Simulation summary

scandium gallium nitride (Sc3Ga5N8) (I-4m2); r2SCAN; mean atomic volume: 12.6 A^3/atom
FeCuSbAsO6 (R3); HSEsol; total magnetic moment per atom: 0.30 μB/atom
In2GaP2Sb (Imm2); HSE06; theoretical bandgap: 1.04 eV
Zr5C3N2 (C2/m), Mo atom occupying a Zr lattice site (site 3 of 3), 1 of 15 replaced; HSEsol; N(E) within ~0.4 eV of E_F: 0.198 states/eV per atom
CaPdCuGa2 intermetallic (I-4m2), (100) surface, film 8.5 angstroms in thickness; r2SCAN-L (remark: doubtful); N(E) within ~0.2 eV of E_F: 0.459 states/eV per atom
AuSn intermetallic (Pnma), (100) surface, film 8.7 angstroms in thickness; r2SCAN+rVV10; work function: 4.45 eV
LaAu2ZnAl2 intermetallic (P-3m1), (11-20) surface, film 8.8 angstroms in thickness; r2SCAN+SOC (remark: doubtful: it includes the strain energy of another functional's geometry); surface energy σ: 1.11 J/m^2
tungsten vanadium oxide (WVO4) (Pbcn), (010) surface, film 16.6 angstroms in thickness; MACE-MPA-0 (machine-learned potential) (remark: not the ground state); surface energy σ: 1.27 J/m^2
cesium lead fluoride (Cs2PbF6) (P-3m1), (11-20) surface, film 9.6 angstroms in thickness; r2SCAN; surface energy σ: 0.30 J/m^2
niobium manganese silicide (Nb3Mn8Si) (P3m1), neutral Nb monovacancy (next to 12 Mn, 3 Nb and 1 Si), 36-atom simulation cell, with respect to the elemental phases; optPBE-vdW (remark: doubtful: it includes the strain energy of another functional's geometry); defect formation energy: 4.11 eV
CaPtCuGa2 intermetallic (P4/nmm), (100) surface, film 4.3 angstroms in thickness; SG4 (remark: doubtful: the cells may differ in a second way, such as a distortion that only some of them made, so their differences needn't come from the stated change); N(E) within ~0.2 eV of E_F: 0.568 states/eV per atom
lithium niobate-type zinc metagermanate, B atom occupying a Ge lattice site, 1 of 8 replaced; PBEsol; theoretical max. energy gap near E_F: 1.684 eV; theoretical energy separation between the highest filled and lowest empty states: 0.000 eV
ScInN2 (Pmc21), (010) surface, 6.1 Å film; TASK; theoretical bandgap: 2.24 eV
La3Bi7 (Cmmm), (010) surface, 13.1 Å film; HISS; theoretical bandgap: 0.00 eV
iridium rhodium zinc silicide (IrRhZnSi) (F-43m), (110) surface, film 8.4 angstroms in thickness; HSE06 (remark: doubtful: it includes the strain energy of another functional's geometry); surface energy σ: 1.44 J/m^2
Ca2Fe2P2CN (Imma); PET-OMat-S (machine-learned potential); transverse elastic wave velocity in the polycrystal: 4.108 km s⁻¹; θ_D from the mean sound velocity: 563.7 K